Simulation summary

When a neutral Bi vacancy in Ca2AgBiSe4 in P2/m (32-atom cell) is calculated with vdW-DF2 (remark: doubtful: the moment doesn't fit the electron count, so bands are partly filled on this k-mesh), the total spin magnetic moment of the cell is 1.133 μ_B and the max. atomic spin moment ms is 0.119 μ_B. When Cd substituting for Zn (site 3 of 8) in Zn2SSe in P1 (1 in 16) is calculated with r2SCAN meta-GGA (remark: doubtful: two programs disagree under PBEsol), the ΔV/V (per-atom volumes) is 1.629 %. We ran HSE06 hybrid DFT on Co substituting for Ni in Ti4Pt3NiGe4 in R3m (1 in 4) and found that its theoretical electronic gap between occupied and empty levels is 0.000 eV. We ran HISS on a (10-10)-oriented film of TaW6 (about 10 Å thick ({541} on the underlying cubic axes), with Mo for the outermost W) and found that its density of states within about 0.2 eV of the Fermi energy is 0.414 states/eV per atom. When the (100) Rb2GeClBr3 surface in Immm (5.2 Å film) is calculated with HSE06 hybrid DFT, the theoretical direct band gap is 2.765 eV. When a sheet of KSnFBr2 in P21/m (2 layers) is calculated with rVV10, the energy of cleavage is 0.31 J/m2. We ran TM on the point defect Zn_Au^{0} (8-fold site) in SrAu4Zn6 in P-6m2 (33-atom cell) and found that its density of states within about 0.4 eV of the Fermi energy is 0.374 states/eV per atom. We ran r2SCAN meta-GGA on the (100) SrNiGe3 surface in I4mm (6.5 Å film) and found that its work function is 3.88 eV. We ran DFT-LDA on ScZrGa4 in F-43m and found that its density of states within about 0.4 eV of the Fermi energy is 0.423 states/eV per atom. When the (110) YScCu2 surface in P4/mmm (9.4 Å film) is calculated with HSE06 hybrid DFT (remark: doubtful: it includes the strain energy of another functional's geometry), the surface energy γ is 1.17 J/m2. We ran r²SCAN+SOC on AgCu5 in Cmmm and found that its density of states within about 0.2 eV of the Fermi energy is 0.286 states/eV per atom. When CdSn5Te6 in C2/m is calculated with DFT (PBEsol), the formation energy from the elements is -0.28 eV per atom. When Mg4Pt5Cu in P4/mmm is calculated with HSE06 hybrid DFT, the density of states within about 0.2 eV of the Fermi energy is 0.197 states/eV per atom. We ran MACE-MPA-0 (machine-learned potential) on TiNb4C4 in I4/m and found that its atomic volume is 12.3 Å3/atom. When the point defect V_Cl^{0} in lithium chloride in F-43m (54-atom cell) is calculated with r2SCAN meta-GGA, the theoretical largest eigenvalue gap in the neighborhood of the Fermi level is 4.255 eV and the theoretical electronic gap between occupied and empty levels is 1.248 eV. Measurements on undoped LiCl (rock-salt, Fm-3m) find a band gap of 9.5 eV (approximate). We ran r2SCAN meta-GGA on the (110) ZrRuCoGa surface in F-43m (8.6 Å film) and found that its work function is 4.13 eV.